Calculations on TlSe-type In0.5Ga0.5Te (+1% (110) biaxial strain) with DFT-r2SCAN (remark: doubtful) yield a lowest q = 0 optical phonon frequency ν_opt (minus sign if imaginary) of -40.05 1/cm.